{"formula": "zinc-blende gallium arsenide", "case": "boron-for-gallium substitution next to arsenic on the gallium site, charge +1, spin 1/2, about Cs symmetry, nucleus: As with 1 B at 2.14 Å and 3 Ga at 2.49 Å, 3.43 Å from the atom with the most spin", "xc": "HSE06", "⁷⁵As nuclear quadrupole coupling constant [MHz]": 31.8, "asymmetry parameter of the electric-field-gradient (EFG) tensor": 0.14, "Voronoi atomic spin population ρ [electrons]": 0.021, "net s-electron spin within the atom's projector augmented-wave sphere [electrons]": 0.004, "p-projected spin magnetization within the atom's PAW sphere [electrons]": 0.006, "d contribution to the site's PAW-sphere spin magnetisation [electrons]": 0.001}